DFT results

## a single Pt adatom on two layers of pseudomorphic Ag on Pt(111)
PBEsol results
remark: not checked against measurements; the added element's arrangement is assumed
adatom migration barrier for hopping in the most favorable direction: 0.045 eV

## Nb_1 on Cu(100)
RPBE results
remark: the same calculation in r2SCAN+rVV10 missed its lab check on barriers
adatom migration barrier for hopping in the most favorable direction: 0.527 eV
exchange diffusion barrier with a surface atom: 0.549 eV

## a single Mg adatom on Rh(111)
PBEsol results
remark: the same calculation in r2SCAN+rVV10 missed its lab check on barriers
adatom migration barrier for hopping in the most favorable direction: 0.084 eV

## isolated gold adatom on the (111) surface of aluminum subjected to 3% tensile biaxial strain
PBEsol results
remark: not checked against measurements
adatom migration barrier for hopping in the most favorable direction: 0.063 eV
exchange diffusion barrier with a surface atom: 0.331 eV